Simulation summary

At the MACE-MPA-0 (machine-learned potential) level, SrZnSi in P63/mmc (remark: without LO-TO splitting) shows a highest-frequency Γ mode without LO–TO splitting of 232 1/cm.
At the r²SCAN level, hexagonal GaNb4SiN2 in P-6m2, no. 187 shows a ΔH_f of -0.8 eV per atom.
At the r²SCAN level, In4BAs2PSb2 in Cm (-1.6% biaxial strain in the (001) plane) shows a lowest ω_opt(Γ) (< 0 if imaginary) of 34.67 1/cm.
According to SevenNet-0 (machine-learned potential), orthorhombic ZnNiSi in Pmmm, no. 47 has an arithmetic mean of the Voigt and Reuss shear moduli of 29.81 GPa, an isotropic Young's modulus in the Voigt–Reuss–Hill (VRH) scheme of 82.47 GPa, a Poisson's ratio (Hill) of 0.383, a longitudinal acoustic velocity (polycrystalline average) of 5.149 km s⁻¹, a transverse wave speed c_T in a polycrystalline solid of 2.239 km s⁻¹ and a Debye characteristic temperature from elastic data of 311.2 K.
According to HSE06, Cu2HgSiSe3S in Cm has a computed band gap of 1.1 eV.
At the r²SCAN level, orthorhombic CsK2I2Br in Immm, no. 71 shows a cell volume per atom of 46 A^3/atom.
At the mBEEF level, tetragonal GeSiO4 in I-4, no. 82 (at the lattice parameters of SnSiO4) shows a computed smallest direct gap of 4.861 eV.
According to MGGAC, orthorhombic AuPdCuZr in Pmmm, no. 47 has a density of electronic states g(E) within roughly 0.2 eV on either side of the Fermi level of 1.095 states/eV per atom and a mean magnitude of the group velocity on the Fermi surface of 2.815 10⁵ m/s.
According to SevenNet-l3i5+D3(BJ) (machine-learned potential), SnSTe in I212121 (-1% uniaxial strain along [100]) (remark: doubtful: it relaxed to a cell whose proportions differ from the given one's by over 8%) has a cell volume per atom of 33 A^3/atom.
At the LAK level, TiRhAs in F-43m (+2% uniaxial strain along [111]) shows a computed smallest direct gap of 1.864 eV.
According to TPSS, hexagonal Mn2N (dimanganese nitride) in P6_3/mmc, no. 194 (+2.4% isotropic strain within the (0001) plane) has a cell volume per atom of 9 A^3/atom.
At the r²SCAN level, tetragonal GaCo2Sc3 in P4/mmm, no. 123 (uniaxial strain ε = -1.2% along [001]) shows a density of electronic states g(E) within roughly 0.2 eV on either side of the Fermi level of 0.383 states/eV per atom, a spin polarization P close to the Fermi level of 33.22 %, a maximum site-projected spin moment of 1.344 Bohr magnetons, an E_strained − E_unstrained of 0.990 meV per atom and a tension-positive uniaxial stress of -1.488 GPa.
At the PET-MAD-S 1.6+D3(BJ) (machine-learned potential) level, hexagonal YFBr2 in P6_3/mmc, no. 194 (remark: without LO-TO splitting) shows a highest-frequency Γ mode without LO–TO splitting of 351 1/cm.
At the LDA level, rhombohedral TlRbGe2Cl6 in R3, no. 146 shows a computed smallest direct gap of 0.788 eV.
At the SevenNet-0 (machine-learned potential) level, trigonal GeSn2 in P3m1, no. 156 (uniaxial strain ε = +4.5% along [0001]) shows an E_strained − E_unstrained of 6.482 meV per atom and a tension-positive uniaxial stress of 1.417 GPa.
According to r²SCAN, Cs2RbMg3H9 in R-3m (-3% uniaxial strain along [11-20]) (remark: without LO-TO splitting) has a highest-frequency Γ mode without LO–TO splitting of 1291 1/cm.